DFT results

Formula & Space group & Case & Theory & Remark & Result & lab value \\
\hline
silver hexafluoroantimonate & R-3, #148 & 6 GPa & AK13 & - & direction-averaged optical dielectric constant 2.329; n∞ (orientational average) 1.526 & - \\
indium monosulfide & Pnnm, #58 & - & PBEsol & - & direction-averaged optical dielectric constant 10.55; n∞ (orientational average) 3.248 & - \\
Na2H4O2BrI & Pmm2, #25 & - & r2SCAN+D3(BJ)-ATM & - & direction-averaged optical dielectric constant 2.621; n∞ (orientational average) 1.619 & - \\
Sr2In2Al2Te5Se3 & P1, #1 & - & r2SCAN & - & direction-averaged optical dielectric constant 6.551; n∞ (orientational average) 2.559 & - \\
BaCa2I6 & P-31m, #162 & - & r2SCAN+D4 & - & direction-averaged optical dielectric constant 3.354; n∞ (orientational average) 1.831; optical birefringence (extraordinary minus ordinary) -0.017 & - \\
InAl4SbAs4 & Imm2, #44 & - & r2SCAN+D3(BJ)-ATM & - & direction-averaged optical dielectric constant 9.336; n∞ (orientational average) 3.055 & - \\
Rb2GeSeTe & P21/m & - & PBEsol & doubtful & direction-averaged optical dielectric constant 6.308; n∞ (orientational average) 2.511 & - \\
CsScS2 & C2/c & - & PBEsol & - & direction-averaged optical dielectric constant 3.707; n∞ (orientational average) 1.925 & - \\
Mg2ZrO4 & Pbam, #55 & - & r2SCAN & - & direction-averaged optical dielectric constant 3.561; n∞ (orientational average) 1.887 & - \\
LiNbO3-type lithium tantalate & - & (10-10)-plane biaxial strain: -0.8% & r2SCAN+D3(BJ) & - & direction-averaged optical dielectric constant 4.646; n∞ (orientational average) 2.155 & unstrained LiTaO3 (R3c): electronic permittivity = 4.73 (single crystal, at 500 nm, in the basal plane, square of index near 500 nm, not long-wavelength limit); unstrained LiTaO3 (trigonal, R3c): refractive index = 2.176 (at 633 nm) \\
Al3AsSb2 & Pmm2, #25 & - & PBEsol & doubtful & direction-averaged optical dielectric constant 11.43; lattice thermal conductivity (κxx + κyy + κzz)/3 at 300 K 24.86 W/m-K; mean κ_lat of the monoisotopic crystal at T = 300 K 25.20 W/m-K; n∞ (orientational average) 3.381 & - \\
Ag2SbOF5 & Imm2 & - & SG4 & - & direction-averaged optical dielectric constant 2.519; n∞ (orientational average) 1.587 & - \\